First-principles data

| formula | space group | functional | magnetic moment [μB/atom] |
|---|---|---|---|
| Rb2PdO2 | Immm | PBEsol | 0.00 |
| Y8Ru4N3 | P4/mmm | r2SCAN+rVV10 | 0.00 |
| TlTe | P-3m1 | r2SCAN+rVV10 | 0.00 |
| PtCuSb | F-43m | r2SCAN | 0.00 |